Simulation summary

optB88-vdW on rev-vdW-DF2 geometries run on clean Co(0001), ordered monolayer of the carboxylic acid C13H26O2 (R-COOH → RCOO* + ½ H2, R = dodecyl), grafting density 4.76 molecules/nm², 1 per simulation cell (remark: not checked against measurements; uncertain by about 0.2 μB) finished: change in the ferromagnetic slab's spin moment on coating = -0.1 μB per molecule